Formula; Symmetry; Theory; Shear modulus [GPa]; Young's modulus [GPa]; Poisson ratio; Density [g/cm³]; Hydrostatic bulk modulus [GPa]; Universal anisotropy index
scheelite-type ErCrO4; -; r2SCAN+U; 65.7; 174; 0.33; 6.87; 165; 0.55
monoclinic Y4Bi2PTe; P2/m, no. 10; r2SCAN+rVV10; 43.5; 108; 0.24; 6.83; 69.4; 0.96
orthorhombic MgPd2As; Pnma, no. 62; r2SCAN; 35.9; 97.6; 0.36; 7.78; 112; 0.81
orthorhombic BiCuPdS3; P212121, no. 19; r2SCAN; 22.8; 60.7; 0.33; 6.45; 58.2; 0.94